Formula; Space group; Functional; Mean atomic volume [Å³ per atom]
rhombohedral BaCN2; R-3m, No. 166; LDA; 19.4